Computed values

| Compound | Space group | System | Functional | Remark | Distance between Ge and its nearest neighbor O in the +2 charge state [Å] | off-center distance of the Ge dopant, charge state +2 [Å] | Distance between Ge and its nearest neighbor O in the 0 charge state [Å] | off-center distance of the Ge dopant, charge state 0 [Å] |
|---|---|---|---|---|---|---|---|---|
| ordered Mg0.5Zn0.5O | Pmc21, #26 | Ge substituting for Mg, atomically ordered alloy | HSE | this charge state isn't settled | 1.77 | 0.03 | 1.92 | 0.08 |